DFT results

- Tl4ZrTi2O8 (space group C2/m, No. 12): r²SCANh formation energy -2.35 eV/atom
- Ag2AuCrS4 (space group Pbam): r2SCAN meta-GGA formation energy -0.41 eV/atom
- potassium metagallate (KGaO2) (space group Ima2, No. 46): r²SCAN+rVV10 formation energy -2.05 eV/atom
- In3Te2Se2 (space group C2/m, No. 12): r²SCAN+rVV10 formation energy -0.51 eV/atom